Calculations on N-site O (O_N) (next to 3 Hf, 2 Ti and 1 Zr) in ordered Hf0.5Zr0.25Ti0.25N in P2/m, #10 (doped with 6.25% oxygen) with r2SCAN yield a density of electronic states g(E) within roughly 0.4 eV on either side of the Fermi level of 0.349 states/eV per atom.
With PBE, we obtain for Sn-site Ti (Ti_Sn) (site 2 of 3) in ordered Sn0.5Ge0.5 in P3m1, #156 (1/12 substitution) a density of electronic states g(E) within roughly 0.4 eV on either side of the Fermi level of 0.259 states/eV per atom.
With r²SCAN+rVV10, we obtain for a 2D form of carbon in R-3m, #166 (2-layer-thick film) a cleaving energy of 0.38 J m⁻².
With PBE, we obtain for PtPdNi2SiGe3 in Pm a computed energy gap of 0.00 eV.